Q: What does DFT-PBEsol give for Al3PAs2 (space group P6_3mc)?
A: The C13 is 39.55 GPa, the C33 is 154.5 GPa, the C44 is 32.23 GPa, the Poisson's ratio (Hill) is 0.280, the empirical Vickers hardness estimate is 5.997 GPa and the longitudinal sound velocity vl (polycrystalline) is 6.294 km s⁻¹.

Q: What does DFT-PBEsol give for Rb2CuAuCl6 (space group I4/mmm)?
A: The C13 is 7.23 GPa, the C33 is 37.37 GPa, the C44 is 3.92 GPa, the Poisson's ratio (Hill) is 0.327, the longitudinal sound velocity vl (polycrystalline) is 2.667 km s⁻¹ and the vt (polycrystal) is 1.351 km s⁻¹.

Q: What does DFT-PBEsol give for BeCdHgS3 (space group P3m1)?
A: The C13 is 51.42 GPa, the C33 is 141.6 GPa, the C44 is 19.68 GPa, the Poisson's ratio (Hill) is 0.362, the longitudinal sound velocity vl (polycrystalline) is 4.116 km s⁻¹ and the vt (polycrystal) is 1.914 km s⁻¹.

Task: estimate the DFT-r2SCAN result for Fe5CoPd2Ni2 (space group P4/mmm).
Answer: C13 155.1 GPa, C33 264.4 GPa, C44 104.1 GPa, largest local magnetic moment (spin contribution) 3.259 Bohr magnetons and Poisson's ratio (Hill) 0.311